First-principles data

DFT-PBEsol gives Ba-substituted polar orthorhombic Hf₀.₅Zr₀.₅O₂ with Ba on 3.12% of cation sites and 1.56% of the O sites vacant to compensate it ((111) film at +2% biaxial strain, one quasi-random Zr16Hf15BaO63 cell, uniform polarization reversal with the polar and spacer layers swapping roles) (remark: not checked against measurements; another path to the same state is lower) a polarization reversal barrier of 67.9 meV per formula unit.

transition-state theory with Eckart tunneling on ωB97M-V//ωB97X-D3(BJ) predicts that the gas-phase reaction Hf(CH3O)(MeCp)2(CH3) + cyclo[CH2SiH2CH2SiH2] → Hf(CH2SiH2CH2SiH2OCH3)(MeCp)2(CH3) (second reactant: a molecular model of a carbosilane ring of two Si; surface modeled: a low-k organosilicate) (remark: not checked against measurements; part of the path wasn't followed, so the barrier may be higher) has a log10 P_rxn (per collision, T = 100 °C, high-pressure limit) of -18.9, a log10 P_rxn (per collision, T = 200 °C, high-pressure limit) of -16.6, a log10 P_rxn (per collision, T = 300 °C, high-pressure limit) of -15.1 and a log10 P_rxn (per collision, T = 400 °C, high-pressure limit) of -14.1.

PBE0-D3(BJ) on r2SCAN+rVV10 geometries predicts that the reaction Si-C + H2S → Si-SH + H-C of one molecule with one Si-C bond in amorphous organosilicate dielectric (SiCOH) with a CH₂ bridge fraction of 0.25 (model composition Si₃₂C₁₆O₄₈H₃₂) (at one 1.9 Å bond picked for a low product, with the attacked Si bonded to 1 O and 3 C, and the leaving C to 2 H and 2 Si at angles of 108°, 109° and 117° to the bond) (remark: not checked against measurements; the glass is a bond-switching model) has an E(pre-reaction complex) − E(empty glass) − E(free molecule) of -0.18 eV.

DFT-PBEsol predicts that t-Hf₀.₅Zr₀.₅O₂:K (P42/nmc) with 6.25% K on the cation sublattice and 4.69% charge-compensating V_O on the O sublattice (stress-free, one quasi-random Hf15Zr15K2O61 cell) (remark: the same calculation in r2SCAN+rVV10 missed its lab check; a more distorted form of the stress-free polar phase is lower; the tetragonal cell is distorted, and is tetragonal only on average) has an E − E_Pca2_1 of -53.3 meV per formula unit.

DFT-PBEsol gives the open [11̄00] step on the (0001) surface of hexagonal titanium (space group P6₃/mmc, No. 194) (unreconstructed, one layer high, from the vicinal (11-29) surface with terraces 6.5 Å wide, mean of two alternating steps) (remark: such dipoles came out smaller than the few measured ones) a dipole moment per step-edge period μ_step (positive for a work function decrease) of 0.708 D.

DFT-HSE06 gives an yttrium-on-zirconium substitution (YZr) in HZO (space group Cmmm, No. 65) a magnitude of the Y displacement from its lattice site for defect charge +1 of 0.06 angstrom.

ωB97X-D3(BJ) gives the product complex for the gas-phase ligand-exchange reaction NbH₂Cl₃ + AlH₃ → NbH₃Cl₂ + AlH₂Cl (singlet) a ΔS(298 K, 1 bar) relative to separated reactants of -166.5 J/(mol K), a r_Nb–Al (extra reactant–reactant bond) of 2.78 angstrom, a Mayer bond order for the additional inter-reactant Nb-Al bond of 0.27, a r_Nb–H (extra reactant–reactant bond) of 1.92 angstrom, a Mayer bond order for the additional inter-reactant Nb-H bond of 0.43 and a r_Cl–Al (extra reactant–reactant bond) of 2.20 angstrom.

harmonic transition-state theory on RPBE//rev-vdW-DF2 predicts that the dissociation of adsorbed CF₃C(O)CO into adsorbed CC(CF₃)O and O on Ir(100) has a lg(k_fwd/s⁻¹) at 200 °C of 1.7, a lg(k_fwd/s⁻¹) at 300 °C of 3.6, a lg(k_fwd/s⁻¹) at 400 °C of 5.0 and a log10 of the reverse reaction rate per site in s⁻¹ at unit coverages and 300 °C of 3.8.

DFT-HSE06 predicts that a sulfur–vacancy defect pair (SN–VGa) in wurtzite gallium nitride (charge 0, spin 1, about C1 symmetry, nucleus: Ga with 4 N at 1.93 to 1.96 Å, 1.93 Å from the atom with the most spin, the higher in isotropic coupling's size of 2 such) (remark: the isotropic part lacks core polarization) has a ⁶⁹Ga principal hyperfine coupling constant (smallest in magnitude) of -49.3 MHz, an intermediate-magnitude principal value of the ⁶⁹Ga hyperfine tensor of -50.4 MHz and a largest-magnitude principal value of the ⁶⁹Ga hyperfine tensor of -51.0 MHz.

r2SCAN+rVV10 + harmonic transition-state theory on rescaled rev-vdW-DF2 geometries and vibrations gives O in-diffusion at Si/Ti-terminated TiSi(210) (axes b < c < a, 1.0 O atoms/nm², from its most stable site up to 2.15 Å deep to that 2.15 to 4.3 Å deep) (remark: not checked against measurements; a host atom moved far off its site) a log10 k (k in s⁻¹) at 200 °C of 0.2, a log10 k (k in s⁻¹) at 300 °C of 2.4 and a log10 k (k in s⁻¹) at 400 °C of 4.0.

r2SCAN+rVV10 gives the reaction H2S(g) → SH* + H* (dissociative adsorption; SH goes to the Ga atom and H to the P atom) at two bonded surface atoms (bare Ga and bare P) on clean (110) GaP (1.25 nm² cell) a Δμ_⊥ per cell (TS minus unreacted surface, positive toward vacuum) of -0.01 e Å and a change in the cell's outward dipole with the products adsorbed, from the surface before the step of -0.15 e Å.

r2SCAN with HSE06 band edges predicts that a selenium-on-oxygen substitution (SeO) in monoclinic tungsten(VI) oxide (space group P2₁/c, No. 14) (on the 4e site with 2 W neighbours at a mean 1.97 Å) (remark: a lower state may be missing; such peaks were too low in GaN) has a PL band maximum ħω_max for radiative capture of a VBM hole in charge state 0 of 1.48 eV.

RPBE at r2SCAN's lattice predicts that Na on Ca's site next to interstitial F in CaF2 (space group Fm-3m) (charge 0, Cs symmetry, local vibrational mode: the 2nd highest of 3, mainly a stretch of Ca-F) (remark: the structure may be metastable in r2SCAN; the structure changed as it relaxed; may lie within the host's longitudinal optical band) has a vibrational wavenumber in the harmonic approximation using a cell with 72 sites and a single k point of 463 1/cm.

TASK predicts that O interstitial near the amorphous Al₂O₃/amorphous In₃GaZn₂O₈ interface (2.4 Å into the amorphous In3GaZn2O8 from interface 1, bonded to 2 Ga + 1 O at charge +2, bonded to 2 Ga + 1 Zn at charge -2) (remark: one site in one model; one charge is only metastable; the glass itself may hold the carrier; the defect moves or rebonds away from this site; not converged with the cell's size; the same calculation in HSE06 missed its lab check) has a trap energy E_T − E_V for the +2/+1 transition, with respect to the a-In₃GaZn₂O₈ valence band of -0.50 eV.

DFT-r2SCAN gives a Ga atom (bonded to 4 O; 3.60 Å from the defect) at an O vacancy (charge 0; the missing O was bonded to 3 Ga; nearest metals Ga at 1.6 Å, Ga at 1.8 Å, Ga at 2.1 Å, Ga at 3.1 Å and Ga at 3.3 Å) in amorphous Ga₂O₃ (a-Ga₂O₃) (remark: such values missed their lab check; a learned potential made the glass) a ⁷¹Ga C_Q of 21.2 MHz and an electric field gradient asymmetry parameter of 0.82.

DFT-HSE06 predicts that a scandium-on-magnesium substitution (ScMg) in cubic Mg₃CdTe₄ (space group P4̄3m, No. 215) (an ordered alloy) (remark: a further charge may be stable; this method missed its lab check) has a highest stable defect charge state of 1 e and a lowest stable charge state of 0.00 e.